Formula  Symmetry  System  Theory  Remark  Result
orthorhombic AgZrZnSn  Pmmm, no. 47  -  HSEsol  -  density of states within about 0.2 eV of the Fermi level 0.266 states/eV per atom; mean Fermi velocity 8.024 10⁵ m/s
tetragonal LaTiCu2Ga  I-4m2, no. 119  -  vdW-DF-cx  -  volume 18 Å³ per atom
hexagonal SnSTe  P63mc, no. 186  -  HSE03+SOC  -  density of states within about 0.2 eV of the Fermi level 0.165 states/eV per atom
monoclinic SnGe3Se2Te2  Cm, no. 8  -  PET-OMat-S (machine-learned potential)  without LO-TO splitting  highest zone-center phonon 179 cm⁻¹
trigonal Zn3Ga2  P-3m1, no. 164  -  MS-B86bl  -  volume 17 Å³ per atom
tetragonal Bi2O2Te  I4/mmm, no. 139  ε_[001] = +1%, uniaxial  r2SCAN  -  mean transverse strain -0.214 %
tetragonal NbRuCu  I4mm, no. 107  -  HSE06  -  computed band gap 0.0 eV
Hf2Zr2C  P-3m1  -  r2SCAN  -  density of states within about 0.2 eV of the Fermi level 0.628 states/eV per atom
CaRuZn2  P4/mmm  -  HSE06  without LO-TO splitting  highest zone-center phonon 242 cm⁻¹
monoclinic MgCdHgZnTe4  Pm, no. 6  -  evGW@r2SCAN  -  computed band gap 1.8 eV
ZrFe4Au  F-43m  -  HISS  -  computed band gap 0.0 eV
trigonal CaPtWO6  P312, no. 149  -  HSE06  -  computed band gap 3.6 eV
monoclinic RbTl2TaO4  Cm, no. 8  -  SevenNet-l3i5 (machine-learned potential)  -  formation energy -1.9 eV per atom
rhombohedral NiPbO3  R-3, no. 148  -  HSEsol  -  computed smallest direct gap 1.976 eV; shear modulus (Hill average) 21.65 GPa; Young's modulus (Hill average) 52.42 GPa; elastic constant C11 167.3 GPa; elastic constant C12 50.36 GPa; elastic constant C13 6.93 GPa
orthorhombic ScTi3N4  Cmmm, no. 65  -  PET-OMat-S (machine-learned potential)  -  formation energy -1.8 eV per atom
rhombohedral Sn2Si7C  R3m, no. 160  under biaxial strain of +1.5% in the (0001) plane  r2SCAN+SOC  -  density of states within about 0.2 eV of the Fermi level 0.061 states/eV per atom